When MgV4O10 (Amm2) is calculated with r2SCAN+U and HSE06, the vibrational frequency with the highest IR intensity is 543 1/cm, the integrated intensity of the strongest infrared absorption band is 4609 km/mol, the total intensity of the IR-active modes is 14971 km/mol and the largest ωLO among the polar modes is 1121 1/cm.